Computed values

Formula  Symmetry  Case  Theory  Remark  Result
gas-phase dissociation LaEt2(NH2) → LaEt(NH2) + C2H5  -  -  CCSD(T)//ωB97X-D3(BJ)  not checked against measurements  bond dissociation energy at 0 K 2.56 eV
a-InZnO (In:Zn = 1:2)  -  24 O atoms (those within 4 Å of the defect) at an O vacancy with two H 4.1 and 4.2 Å away (charge 0; as two H on metals; the missing O was bonded to 4 In; the metals nearest to the vacant site are In at 2.3 Å, In at 2.6 Å, In at 2.6 Å, In at 2.8 Å and Zn at 3.0 Å)  r2SCAN meta-GGA  not checked against measurements; a learned potential made the glass  mean initial-state O 1s core-level shift (CLS) in binding energy vs. the same atoms without the defect -0.08 eV
aqueous reaction between the NH₂O⁻ anion and Si(SiH₃)₂F-H (a cluster analogue of silicon) that breaks the Si–H bond  -  3 extra explicit H2O, [etchant] = 1 M, associative pathway  ωB97M-V/SMD//B3LYP-D4  this method missed its lab check  gas-phase electronic contribution to the activation free energy at 25 °C 97.5 kJ mol⁻¹; contribution of implicit solvation to the free energy of activation at 25 °C -14.7 kJ mol⁻¹; zero-point component ΔE_ZPE of the Gibbs activation energy at 25 °C -10.7 kJ mol⁻¹; thermal enthalpy contribution to the Gibbs free energy of activation at 25 °C -3.3 kJ mol⁻¹; entropy term (-TΔS) of the free energy barrier at 25 °C 8.4 kJ mol⁻¹
AuAl2  Fm-3m  La on Au's site  optB86b-vdW on r2SCAN geometries  not checked against measurements  defect formation energy of dissolved La, chemical potentials fixed by bulk La and bulk Au 3.56 eV
the reaction Hf(N(CH3)2)3(NH3)(Cp)* → Hf(N(CH3)2)2(NH3)(Cp)* + N(CH3)2* on Hf/N-terminated HfN(100)  -  -  rev-vdW-DF2  this method puts whole depositions too far uphill  energy of reaction with all species adsorbed separately -0.61 eV
Y-doped polar orthorhombic HfO₂ (Pca2₁) with Y on 6.25% of cation sites and charge-compensating vacancies on 1.56% of O sites  -  on a (111) polar-phase template at -3% epitaxial strain, in its own energetically favored orientation, one Hf₃₀Y₂O₆₃ quasirandom configuration  HSE06 on r2SCAN+rVV10 geometries  not checked against measurements  computed band gap (counting any defect levels) 5.66 eV
AlGa₇As₈  F4̄3m  C in an interstitial position, ordered alloy  HSE06 hybrid DFT  a lower state may be missing; this method missed its lab check on levels  PL FWHM (300 K, hole capture, initial charge -1) 0.36 eV
pristine In₀.₅Ga₀.₅As (110) facet  -  surface Ga atom (bonded to 3 As, and to N of the adsorbate; 0.5 Å below the adsorbate-free surface's top heavy atom) beside intact adsorbed pyridine, adsorbed at a surface density of 0.69 × 10¹⁴ per cm²  r2SCAN ΔSCF on r2SCAN+rVV10 geometries  its lab check passed, but had no case like this; the alloy is an ordered stand-in  Ga 2p3/2 core-level shift with respect to the substrate line 0.04 eV; Ga 2p3/2 CLS in the initial-state approximation, relative to the substrate peak -0.22 eV; final-state component of the Ga 2p3/2 CLS (referenced to the substrate line) 0.26 eV
amorphous In-Ga-Zn oxide (In:Ga:Zn = 4:1:1)  -  O atom (bonded to 3 In and 1 Ga; 3.65 Å from the defect) at an O vacancy with one H 3.7 Å away (charge -1; as H on metal; the missing O was bonded to 4 In; the metals nearest to the vacant site are Ga at 1.7 Å, In at 1.7 Å, In at 1.8 Å, In at 3.2 Å and Zn at 3.6 Å)  r2SCAN meta-GGA  such values missed their lab check; a learned potential made the glass; it may ionize in a larger cell; metals trap two of the electrons, and in HSE06 such forms are almost never as stable as charge +1  ¹⁷O quadrupolar coupling constant C_Q 2.51 MHz; EFG asymmetry parameter η 0.84
HfO2  Pca21  La on Hf's site next to Ta on Hf's site, charge +1, spin 1/2, about C1 symmetry, nucleus: La with 8 O at 2.29 to 2.91 Å, part of the defect, 2.31 Å from the atom with the most spin  HSE06 hybrid DFT  a lower, rearranged state exists; the electron may be partly the host's own; the isotropic part lacks core polarization  ¹³⁹La Fermi contact hyperfine coupling 129 MHz; lanthanum-139 axial hyperfine parameter b (with A∥ = a + 2b) 47.0 MHz
alpha-Al2O3  R-3c  Os on Al's site, in its lowest form at each charge  HSE06 hybrid DFT  not checked against measurements  relaxation volume of the defect with charge 0 7.5 Å³
substrate-free ZrO₂ film with a thickness of 6 cation layers, cut parallel to the (111) plane of the polar Pca21 crystal  -  polar axis ∥ c, per 1×2 cell of 92 Å²: 2 OH⁻ on the positive face, 2 H⁺ on the negative face, 2 Al-for-Zr substitutions, 1 O vacancy, with Al in the surface cation layer at the positive end of the polarization  PBEsol on r2SCAN+rVV10 geometries  not checked against measurements; includes a lasting rearrangement of the host; sensitive to the arrangement of H  E_vac offset change vs. undoped film (P+ face minus P− face) 0.06 eV
amorphous In-Ga-Zn oxide (In:Ga:Zn = 1:1:4)  -  O atom (bonded to 1 Ga and 4 Zn; to 1 Ga and 3 Zn without the defect; 3.39 Å from the defect) at an O vacancy holding one H (charge -1; as H on metal; the missing O was bonded to 1 Ga and 2 Zn; nearest metals Zn at 1.4 Å, Ga at 1.8 Å, Zn at 2.0 Å, Zn at 3.4 Å and In at 3.6 Å)  HSE06 on r2SCAN geometries  such values missed their lab check; a learned potential made the glass; it may ionize in a larger cell; metals trap two of the electrons, and in HSE06 such forms are almost never as stable as charge +1  ¹⁷O quadrupolar coupling constant C_Q 3.34 MHz
amorphous In-Ga-Zn oxide (In:Ga:Zn = 1:2:1)  -  Zn atom (neighbours O at 1.90, 1.93, 2.01 and 2.13 Å; nearest metal Ga at 2.96 Å; 6.19 Å from the defect) at an O vacancy holding one H (charge 0; as H on metal; the missing O was bonded to 1 In and 2 Ga; nearest metals Ga at 1.8 Å, Ga at 2.3 Å, Ga at 3.1 Å, In at 3.4 Å and Ga at 3.5 Å)  r2SCAN meta-GGA  a learned potential made the glass; this form is never the stable one in HSE06  local s spin magnetization inside the PAW sphere 0.003 electrons; l = 1 projected spin population in the atom's PAW augmentation sphere 0.003 electrons; spin-up minus spin-down d occupation in the atom's PAW sphere 0.003 electrons
cubic yttria  -  vacancy-H pair (V_{O}–Hᵢ), charge -1, C1 symmetry, local vibrational mode: the 2nd highest of 3  r2SCAN meta-GGA  -  KE(defect H)/KE(mode) 0.97; angle between ⟨110⟩ and the displacement of the defect H atom 4 °
zinc-blende aluminum arsenide  -  O-Si pair (O_{As}–Si_{Al}), most stable configuration of each charge state  DD-r2SCAN  the pair may not be bound; not checked against measurements  relaxation volume (charge state +2, electron reservoir at the VBM) -7.3 Å³; relaxation volume ΔV_rel of the +2 charge state, Fermi energy at the conduction band edge -13.2 Å³; (dE_f/dε_∥)_min over orientations, (001) biaxial strain, tension positive, q = +2, EF = E_VBM -3 meV/%; upper bound over defect orientations of the formation energy change per unit tensile biaxial strain in the (001) plane, charge +2, Fermi level at VBM 118 meV/%; strain derivative of the defect formation energy for uniaxial stress along [110] (tensile strain positive), charge state +2, EF at the VBM, minimum over defect orientations -13 meV/%; maximum strain derivative of the defect formation energy over orientations, uniaxial tension along [110], charge state +2, Fermi level at the VBM 113 meV/%
pristine Co(0001)  -  band of the Mo-Cl stretch of Cl bonded to Co and Mo (mixed with the symmetric Co-O stretch of O bonded to two Co and Mo; 2 modes per cell) at the reacting site after the step MoO2Cl2 → MoOCl2* + O*, 0.8 nm² supercell  rev-vdW-DF2  such values missed their lab check in r2SCAN+rVV10; the product may have lower forms  intensity-weighted mean harmonic frequency 319 1/cm
vanadium disilicide (VSi₂)  P6₂22  B in an interstitial position, energetically preferred site, B with 4 Si and 4 V neighbors, B₂H₆ as the B source, H₂ released  r2SCAN+rVV10 on rescaled r2SCAN geometries  not checked against measurements  energy of solution ΔE_sol (ZPE not included) 1.36 eV; solution energy including r2SCAN zero-point energy 1.05 eV
[Pt(C₂H₃N₃)(H₂O)₃]^2+ + C₂H₃N₃ <=> [Pt(C₂H₃N₃)₂(H₂O)₂]^2+ + H₂O (aqueous)  -  ligand, in any protonation state: 1,2,4-triazole  r2SCAN-D4/SMD//B3LYP-D4 with no outer waters  the same calculation in ωB97M-V/SMD missed its lab check; the method's mean absolute error on like measurements is 10.1 log units  log K for binding at 25 °C 12.2
HZO (HfZrO₄)  Pc  Sb incorporated on the Hf sublattice, overall spin moment 0 μB when the defect charge is +1, 1 μB when it is 0  DD-r2SCAN  one charge is never the lowest (negative U); from an extrapolated curve; such barriers missed their lab check, and real ones can be far lower  classical barrier for electron capture at charge state +1 (configuration-coordinate diagram) 0.09 eV
amorphous mixed oxide of indium, gallium and zinc in the atomic proportions 3:2:1  -  O atom (bonded to 2 In, 1 Ga and 1 Zn; 3.97 Å from the defect) at interstitial H (charge -1; as a hydroxyl; nearest metals Ga at 2.4 Å, In at 2.5 Å, In at 2.8 Å, In at 3.0 Å and In at 3.6 Å)  r2SCAN meta-GGA  not checked against measurements; a learned potential made the glass; it may ionize in a larger cell; metals trap two of the electrons, and in HSE06 such forms are almost never as stable as charge +1; without the cell's charged background, about 0.2 eV higher per unit of positive charge; with the core hole its sign may differ  initial-state contribution to the O 1s binding energy shift from the average over O atoms in the defect-free film 0.22 eV; initial-state O 1s core-level shift (CLS) from the same atom's binding energy in the pristine structure 0.10 eV
a-InZnO (In:Zn = 1:5)  -  O atom (bonded to 2 In and 2 Zn; 2.73 Å from the defect) at an O vacancy (charge +2; the missing O was bonded to 1 In and 3 Zn; nearest metals Zn at 2.2 Å, In at 2.3 Å, Zn at 2.3 Å, Zn at 2.5 Å and Zn at 3.3 Å)  HSE06 on r2SCAN geometries  such values missed their lab check; a learned potential made the glass  ¹⁷O quadrupolar coupling constant C_Q 2.96 MHz
Ge(110), with one H on each top Ge atom  -  etch step (*Ge)(*GeH)GeI2 + HI(g) → (*Ge)GeI3 + *GeH2 (HI breaking the Ge-Ge chain bond; once the site has reacted with 1 HI), 1.36 nm² cell  r2SCAN+rVV10  other bonds change too  ZPE correction to ΔE_rxn (product relative to separated reactants) 0.06 eV
pristine Mo(110)  -  band of the torsion of CH3 bonded to C (one mode per cell) at the reacting site after the step Ru(dmbd)(CO)3 → Ru(dmbd)(CO)2* + CO* (dmbd = 2,3-dimethylbutadiene), 1.1 nm² supercell  DFT (PBEsol)  such values missed their lab check in r2SCAN+rVV10; the product may have lower forms  harmonic frequency 308 1/cm